hydroxylated (101) face of α-cristobalite SiO₂ with 4.9 OH nm⁻² present as single silanols, band of the O-H stretch of hydrogen-bonded OH bonded to Si (the lower in wavenumber of 2 such; one mode per cell) at the reacting site before the step O-Ru(C5H5)(CO)2* + H2O → O-Ru(OH)(CO)2* + CpH (earlier: RuCpEt(CO)2 binds at O-H and loses Et as C2H6), 1.6 nm² per periodic cell
functional: GGA-PBEsol
remark: not checked against measurements
surface-normal component of the infrared intensity per cell: 35 km/mol